Crystal	System	Method	Remark	Average carbon–tungsten distance for the bonds that attach the adsorbate to the surface [Å]	Average nitrogen–tungsten distance for the bonds that attach the adsorbate to the surface [Å]	Mean qB of the largest adsorbed fragment of each molecule [e]	Δμz of the cell relative to the uninhibited surface, with z along the outward normal and positive meaning positive end outward [e Å]
pristine W(110)	full inhibitor layer of benzotriazole (bound by benzotriazole → C6H5N3*), inhibitor coverage 2.0 nm⁻² (molecules), 1.48 nm² cell	r²SCAN+rVV10	sensitive to the site	2.44	2.15	-2.59	1.06